DFT results

Crystal	Case	Functional	Remark	²H quadrupole coupling C_Q (eQV_zz/h) [MHz]	Quadrupole asymmetry parameter η
Ga-Zn-O in the amorphous phase (Ga:Zn at. ratio 1:5)	H atom (neighbours Zn at 1.72 Å (which has 2 O), Zn at 1.80 Å (3 O); nearest O at 2.75 and 2.79 Å) at an O vacancy holding one H (charge -1; as H on metal; the missing O was bonded to 4 Zn; nearest metals Zn at 1.6 Å, Zn at 1.8 Å, Zn at 1.8 Å, Zn at 2.5 Å and Zn at 3.4 Å)	r2SCAN	such values missed their lab check, which had only other elements; a learned potential made the glass; metals trap two of the electrons, and in HSE06 such forms are almost never as stable as charge +1	0.062	0.11
Ga-Zn-O in the amorphous phase (Ga:Zn at. ratio 5:1)	H atom (of a hydroxyl; nearest O at 0.982 and 1.88 Å; its O has Ga at 1.90 Å (which has 4 O), Ga at 2.04 Å (5 O)) at interstitial H (charge +1; as a hydroxyl; nearest metals Ga at 2.3 Å, Ga at 2.4 Å, Ga at 2.6 Å, Zn at 2.6 Å and Ga at 3.1 Å)	HSE06 on r2SCAN geometries	such values missed their lab check, which had only other elements; a learned potential made the glass	0.242	0.10
amorphous 1:3:6 indium-gallium-zinc oxide	H atom (neighbours Ga at 1.58 Å (which has 3 O), Ga at 1.96 Å (4 O); nearest O at 2.42 and 2.56 Å) at interstitial H (charge -1; as H on metal; nearest metals Ga at 1.6 Å, Ga at 2.0 Å, Ga at 2.9 Å, In at 3.0 Å and Zn at 3.3 Å)	r2SCAN	such values missed their lab check, which had only other elements; a learned potential made the glass; usually not the lowest form at this charge	0.069	0.34
In-Ga-O in the amorphous phase (In:Ga at. ratio 2:1)	H atom (of a hydroxyl; nearest O at 0.981 and 1.77 Å; its O has Ga at 1.90 Å (which has 5 O), In at 2.19 Å (5 O)) at interstitial H (charge -1; as a hydroxyl; nearest metals Ga at 2.3 Å, Ga at 2.4 Å, In at 2.6 Å, In at 2.8 Å and Ga at 3.0 Å)	HSE06 on r2SCAN geometries	such values missed their lab check, which had only other elements; a learned potential made the glass; it may ionize in a larger cell; metals trap two of the electrons, and in HSE06 such forms are almost never as stable as charge +1; includes a lasting rearrangement of the glass	0.241	0.08
In-Zn-O in the amorphous phase (In:Zn at. ratio 1:2)	H atom (of a hydroxyl; nearest O at 0.987 and 1.78 Å; its O has Zn at 2.00 Å (which has 5 O), In at 2.15 Å (5 O)) at an O vacancy holding two H (charge +2; as one H on metal and a hydroxyl; the missing O was bonded to 2 In and 1 Zn; nearest metals Zn at 1.9 Å, In at 2.0 Å, In at 2.0 Å, In at 3.2 Å and Zn at 3.9 Å)	HSE06 on r2SCAN geometries	such values missed their lab check, which had only other elements; a learned potential made the glass	0.227	0.01
In-Zn-O in the amorphous phase (In:Zn at. ratio 1:3)	H atom (neighbours Zn at 1.62 Å (which has 3 O), Zn at 1.75 Å (3 O); nearest O at 2.51 and 2.81 Å) at an O vacancy with one H 3.2 Å away (charge -1; as H on metal; the missing O was bonded to 4 Zn; the metals nearest to the vacant site are Zn at 1.5 Å, Zn at 1.6 Å, Zn at 2.0 Å, Zn at 2.7 Å and Zn at 3.2 Å)	r2SCAN	such values missed their lab check, which had only other elements; a learned potential made the glass; it may ionize in a larger cell; metals trap two of the electrons, and in HSE06 such forms are almost never as stable as charge +1	0.051	0.61